DFT results

HSE06 predicts that Ti2O3S [C2] has a calculated minimum direct band gap of 1.55 eV.
HSE06 gives Ag3I2Cl [Imm2] a calculated bandgap energy of 2.47 eV.
r2SCAN gives Mg6SbAsN2 [Fm-3m] (remark: without LO-TO splitting) a highest optical phonon frequency at Γ of 506 1/cm.
PBEsol with the coupling to phonons predicts that Be4AgPd [F-43m] has a linear specific heat coefficient of 4.60 mJ/(mol K²).
r2SCAN gives BaH2S2 [R-3m] a crystal density of 3.07 g/cm3, an energy relative to the most stable decomposition products of 69 meV per atom and an E_coh of 3.56 eV atom⁻¹.
r2SCAN+D4 gives WTeBr4 [I4] a formation energy per atom of -0.41 eV atom⁻¹.
r2SCAN, from the optical spectrum gives NbPbS2 [P63/mmc] a plasma frequency of the conduction electrons of 4.47 eV.
r2SCAN+rVV10 predicts that SnCdK [P63/mmc] has a largest atom-resolved magnetic moment of 0.17 Bohr magnetons and a magnitude of the spin polarization at the Fermi level of 19 %.